AgCd2AlSe4 [I-42m, no. 121]
functional: HSE06
theoretical least direct gap: 1.83 eV
theoretical band gap with spin-orbit coupling: 1.76 eV

RhSiS3 [R-3]
functional: r2SCAN+rVV10
formation energy: -0.60 eV/atom

MgTeO3 [Pnma, no. 62]
functional: r2SCAN+U
volume: 12.1 Å³/atom

LaPTe4 [P-1, no. 2]
functional: rev-vdW-DF2
magnetic moment: 0.00 μB/atom

Nb2B [I4/mcm, no. 140]
functional: r2SCAN
shear modulus: 155 GPa
Young's modulus: 379 GPa

ordered Mg0.4Cd0.6Se [I-4m2, no. 119], P replacing Se
functional: the study of a defect (r2SCAN+rVV10, against HSE06's band edges, with one trapped carrier's self-interaction removed)
defect's formation energy in mid-gap, under the growth that favours it: 0.92 eV

Bi4ZnO9 [P2/c, no. 13]
functional: r2SCAN
magnetic moment: 0.00 μB/atom

Lu2Cu2Ga3 [Cmmm]
functional: r2SCAN
density: 9.39 g/cm³
energy above competing phases: 123 meV/atom
cohesive energy: 3.99 eV/atom
states at Fermi level: 0.32 per eV per atom

GdBiTe3 [R-3m, no. 166]
functional: HSE06
theoretical least direct gap: 1.38 eV

MgHfCu4(210) surface [F-43m, no. 216]
functional: r2SCAN
surface energy: 1.88 J/m2

Pm2Eu [I4/mmm, no. 139]
functional: r2SCAN
density: 6.68 g/cm³
energy above competing phases: 11 meV/atom
states at Fermi level: 1.20 per eV per atom

Bi2AsS2 [P-1], (10-1) surface, atoms: as cut
functional: band alignment in G0W0 (on r2SCAN's bands)
ionisation energy by G0W0: 5.21 eV
electron affinity by G0W0: 4.21 eV

MAX-phase Zr2InN(0001) surface
functional: RPBE
remark: on the Zr side of (0001), nearest to Zr
barrier to splitting gaseous N2 in RPBE: 0.01 eV

ordered Ta2.5Nb2.5W [C2/m, no. 12]
functional: r2SCAN
formation energy: -0.03 eV/atom

Zr2Ni21B6 [Fm-3m], (111) surface, no spin
functional: r2SCAN
surface energy: 2.40 J/m2

Mg2NbN3(10-1) surface [Cc, no. 9]
functional: r2SCAN
surface energy: 1.27 J/m2